{"formula": "cubic BiBa3O", "sg": "Pm-3m, No. 221", "xc": "DFT-r2SCAN", "crystallographic density D_x [g/cm³]": 6.558, "mean distance to the closest neighbouring atom [Å]": 2.947, "unit cell dimension a [Å]": 5.443, "mean distance d_avg of the 12 nearest atoms from the Bi site [Å]": 3.849}